Simulation summary

| crystal | symmetry | system | method | total magnetic moment per atom [μB/atom] |
|---|---|---|---|---|
| TiAu2 | #139 | +2.4% biaxial strain in the (100) plane | HSE | 0.3 |